Formula & Case & Method & Remark & θ_out of reflected Ar w.r.t. the surface normal [°] & Ar scattering angle on reflection (0 = undeflected) [°] & Exit angle of the H2O ejected from the front (from the normal) [degrees] & Exit angle of the HF ejected from the front (from the normal) [degrees] \\
\hline
initially bare monoclinic HfO2(-111), after adding 10.7 HF per nm² & one impact of a neutral 25 eV Ar atom, incident along the normal, on a line that passes 1.26 Å from H 0.3 Å below the top and 1.79 Å from F 0.2 Å below the top, slab at 0 K & r²SCAN molecular dynamics & not checked against measurements; one trajectory, not a mean & 22 & 158 & 72 & 64 \\